Crystal & Space group & System & lab value & Functional & E_vac − EF [eV] \\
\hline
MnP-type NiSi & Pnma & (100) surface, 7.8 Å film & NiSi (Pnma): work function 4.84 eV & revPBE & 4.7 \\
ThCr2Si2-type BaPd2As2 & I4/mmm & (100) surface, 8.9 Å film & - & PBE & 3.6 \\